Calculations on Au_{Al} in AlN (charge 0, spin 1, about C1 symmetry, nucleus: Al with 4 N at 1.86 to 1.89 Å, 3.25 Å from the atom with the most spin) with DD-PBE0 on HSE06 geometries yield a ²⁷Al C_Q of -2.70 MHz and a ∫(ρ↑ − ρ↓) dV over the atom's Voronoi cell of 0.001 electrons. Calculations on interstitial Mo in alpha-Al2O3 (space group R-3c) (charge +1, spin 1/2, about Ci symmetry, nucleus: Al with 6 O at 1.83 to 2.00 Å, 2.85 Å from the atom with the most spin, mean of 2 alike) with PBEsol on HSE06 geometries (remark: the sign means little, as η is near 1) yield a ²⁷Al C_Q of -2.28 MHz. Calculations on Al on Hf's site next to interstitial Li in monoclinic HfO2 (space group P21/c) (charge +1, spin 1/2, about C1 symmetry, nucleus: Al with 5 O at 1.82 to 1.95 Å and 1 Li at 2.41 Å, part of the defect, 1.9 Å from the atom with the most spin) with DD-PBE0 on HSE06 geometries yield a ²⁷Al C_Q of 4.63 MHz and a ∫(ρ↑ − ρ↓) dV over the atom's Voronoi cell of -0.005 electrons.